First-principles data

Crystal	Symmetry	System	Method	E_vac − E_VBM [eV]
SrPbSe2(110) surface	P4/mmm	film 9.2 angstroms in thickness	HISS+SOC	4.59